Computed values

optB88-vdW gives the monoclinic Al4Cu2Ti3 (001) surface in C2/m (13.5 Å film) a DOS within ~0.2 eV of EF of 0.591 states/eV per atom.

AM05 predicts that Hf substituting for Co in CoPt3 in Pm-3m (1 in 8) (remark: doubtful: it includes the strain energy of another functional's geometry) has a substitutional energy of -3.64 eV.

optB86b-vdW gives molybdenum replacing tungsten (MoW) (site 4 of 4) in tetragonal NbW7 in P4/mmm (1 in 28) a DOS within ~0.4 eV of EF of 0.424 states/eV per atom.

TM gives the triclinic O3TiZn (001) surface in P-1 (10.0 Å film) a valence band maximum below the vacuum level of 7.31 eV.

DFT-LDA predicts that the rhombohedral H2HfTe (11-20) surface in R3m (8.9 Å film) has a valence band maximum below the vacuum level of 4.97 eV.

r2SCAN+D3(BJ) gives Ga2PbBr6 in R3 an average electron effective mass of 0.51 mₑ.

r2SCAN+D3(BJ) gives the triclinic CuLi5O4 (100) surface in P-1 (13.2 Å film) a valence band maximum below the vacuum level of 4.50 eV.

HSE predicts that monoclinic Ag2BaSe2SiTe2 in C2 has a formation energy of -0.79 eV atom⁻¹.

PET-OMat-S (machine-learned potential) predicts that manganese replacing copper (MnCu) in chalcopyrite CuInTe2 (1 in 10) has a substitutional energy of 0.36 eV.

GGA-PBEsol gives CeFe2P2 in I4/mmm a formation energy of -1.10 eV atom⁻¹.

r²SCAN gives a neutral aluminum-on-manganese antisite defect (Al_Mn) in tetragonal Al2Ir2Mn2TaV in P-4m2 (32-atom cell) a DOS within ~0.4 eV of EF of 0.522 states/eV per atom.

PET-MAD-S 1.6 (machine-learned potential) gives antimony replacing aluminum (SbAl) in B2 AlRh in Pm-3m (1 in 16) a substitutional energy of 2.96 eV.

GGA-PBEsol predicts that a (100) slab of GeK2MgSe4 (about 12 Å thick (on the ordered crystal's own axes)) has a valence band maximum below the vacuum level of 5.78 eV.

r²SCAN predicts that the rhombohedral CoIr3Ru3 (11-20) surface in R3m (4.0 Å film) (remark: doubtful) has a total magnetic moment per atom of 0.17 μB per atom.

GGA-PBEsol gives Ta4ReWMn2 in Pmm2 a volume of 15.1 Å^3/atom.

MACE-MPA-0 (machine-learned potential) gives orthorhombic NpO2Se2Th in Imma an isotropic aggregate VS of 2.095 km/s and a θD^el of 263.6 K.

GGA-PBEsol predicts that orthorhombic ordered Zn0.5Cd0.5S0.25Se0.25Te0.5 in Amm2 has an average electron effective mass of 0.07 mₑ.

PET-OMat-S (machine-learned potential) predicts that Fe substituting for Al (site 1 of 3) in Pd4NiAl5 in P4/mmm (1 in 20) has a substitutional energy of 1.55 eV.

r²SCAN predicts that La8Te3S9 in C2 has a hole eff. mass (directional harmonic avg.) of 1.526 mₑ and a mixing energy relative to La2Te3 and La2S3 in the Fddd structure of 8.235 meV atom⁻¹.

MS1 predicts that chlorine replacing carbon (ClC) in rhombohedral CInNi3 in R-3m (1 in 7) has a DOS within ~0.4 eV of EF of 0.421 states/eV per atom.

SevenNet-0 (machine-learned potential) predicts that monoclinic Al2Ga3NP4 in Cm has a bulk elastic modulus of 77 GPa.

GGA-PBEsol predicts that the (10-10) surface of TaWN in P31m (18.0 Å film) has a DOS within ~0.2 eV of EF of 0.567 states/eV per atom.

optB86b-vdW predicts that the tetragonal CoMoTiV (110) surface in P4mm (10.6 Å film) (remark: doubtful: it includes the strain energy of another functional's geometry) has a surface formation energy of 2.60 J/m2.

PET-MAD-S 1.6+D3(BJ) (machine-learned potential) predicts that tetragonal Cl2Cs2F4Pt in I4/mmm has a volume of 22.1 Å^3/atom.

DFT-LDA gives a neutral Zr-on-Mo antisite in C15 ZrMo2 in Fd-3m (24-atom cell) a DOS within ~0.4 eV of EF of 0.719 states/eV per atom.

HSE12+SOC predicts that orthorhombic In5Lu3 in Cmmm has a calculated energy band gap of 0.00 eV.

SCAN+rVV10 predicts that the orthorhombic KO (110) surface in Cmce (7.2 Å film) (remark: doubtful: it includes the strain energy of another functional's geometry) has a surface formation energy of 0.49 J/m2.

HISS gives trigonal CoSi4 in P3121 a DOS within ~0.4 eV of EF of 0.165 states/eV per atom.

N12 predicts that the monoclinic Hg2Te3Zn (010) surface in Cc (13.5 Å film) has an electron affinity of 4.07 eV.

PET-MAD-S 1.6 (machine-learned potential) gives Rb4In4Po3Te in Cm a volume of 41.0 Å^3/atom.

BEEF-vdW predicts that the rhombohedral Cu2GaRuSc4 (10-10) surface in R-3m (6.6 Å film) has a DOS within ~0.2 eV of EF of 0.777 states/eV per atom.

GGA-PBEsol gives the trigonal AgAu2InSb (11-20) surface in P3m1 (4.3 Å film) a surface formation energy of 0.64 J/m2.